Q: What does r2SCAN+rVV10 give for a neutral Sb vacancy in Zr2Ni4GaSb [P-3m1] (32-atom cell)?
A: The density of states within about 0.4 eV of the Fermi level is 0.538 states/eV per atom.

Task: estimate the LDA result for phosphorus at the arsenic position in Zr₆FeAs₂ [No. 189] (1 in 6).
Answer: density of states within about 0.4 eV of the Fermi level 0.922 states/eV per atom

Q: What does HSE06 give for aluminum at the tin position in Pt₂SnSi₂ [No. 194] (1 in 8)?
A: The density of states within about 0.4 eV of the Fermi level is 0.246 states/eV per atom.

Q: What does PBEsol give for strontium at the barium position (14-fold site) in Ba₂Mg₃Si₄ [No. 2] (1 in 8)?
A: The density of states within about 0.4 eV of the Fermi level is 0.302 states/eV per atom.

Task: estimate the PBEsol result for chlorine at the phosphorus position (7-fold site) in Sc₂Ru₁₂P₇ [No. 174] (1 in 14).
Answer: density of states within about 0.4 eV of the Fermi level 0.454 states/eV per atom

Q: What does SOGGA give for titanium at the hafnium position in ordered Hf₀.₂₅Zr₀.₇₅S₀.₂₅Te₁.₇₅ [No. 156] (1 in 4)?
A: The density of states within about 0.4 eV of the Fermi level is 0.335 states/eV per atom.

Task: estimate the SG4 result for Y2Ir3Rh [R-3m].
Answer: density of states within about 0.4 eV of the Fermi level 0.747 states/eV per atom

Task: estimate the LDA result for a neutral Pd vacancy (site 3 of 4) in Ca2MnPd9 [P4/mmm] (24-atom cell).
Answer: density of states within about 0.4 eV of the Fermi level 0.819 states/eV per atom, spin polarisation near the Fermi level 1.07 %, net spin moment of the cell 8.911 μB and largest spin moment on one atom 3.742 μB

Q: What does r2SCAN+rVV10 give for cobalt at the zinc position in Hf₄ZnN₃ [No. 194] (1 in 6)?
A: The density of states within about 0.4 eV of the Fermi level is 0.344 states/eV per atom.

Q: What does PBEsol give for Mn substituting for Pt in PtAuCu6 [P4/mmm] (1 in 4)?
A: The density of states within about 0.4 eV of the Fermi level is 0.326 states/eV per atom, the spin polarisation near the Fermi level is -20.05 %, the net spin moment of the cell is 4.044 μB and the largest spin moment on one atom is 3.663 μB.

Task: estimate the mTASK result for MgTi2Sn [P4/mmm].
Answer: density of states within about 0.4 eV of the Fermi level 0.727 states/eV per atom

Task: estimate the r2SCAN+D3(BJ) result for V₂AgGa [No. 11].
Answer: density of states within about 0.4 eV of the Fermi level 0.669 states/eV per atom

Q: What does r²SCAN give for Ti₂Au [No. 139]?
A: The density of states within about 0.4 eV of the Fermi level is 0.710 states/eV per atom.

Q: What does r²SCAN give for La₂Ir₄ZnGe₃ [No. 115]?
A: The density of states within about 0.4 eV of the Fermi level is 0.512 states/eV per atom.

Q: What does HSE12 give for aluminum at the boron position (6-fold site) in IrB₃ [No. 194] (1 in 54)?
A: The density of states within about 0.4 eV of the Fermi level is 0.287 states/eV per atom.

Q: What does PBEsol give for Sc4GeAs2Se [P2/m]?
A: The density of states within about 0.4 eV of the Fermi level is 0.237 states/eV per atom, the shear modulus (Hill average) is 50.82 GPa, the Young's modulus (Hill average) is 128.0 GPa and the Poisson's ratio (Hill average) is 0.260.